DFT results

one W adatom at the triangular-microfaceted B step of the Pd(111) surface was studied in DFT-PBEsol (remark: the same calculation in r2SCAN+rVV10 missed its lab check on metal adatoms; the adatom is metastable, as it's lower once it enters or rearranges the surface; the program warned about an electronic state), where its ΔE_ads at the bottom of the step, from the free atom (negative for exothermic adsorption) equals -7.972 eV.